Calculated properties

Ta4Al2CN (#164); vdW-DF3-opt1; theoretical band gap 0.00 eV
MgZn5Te6 (#156); hybrid DFT (HSE06); theoretical band gap 2.25 eV
Al2PAsO8 (#65), +2.4% shear strain between [001] and [100]; hybrid DFT (HSE06); theoretical band gap 4.13 eV
ordered Cd0.25Hg0.5Zn0.25Te (#25); hybrid DFT (HSE06); theoretical band gap 0.77 eV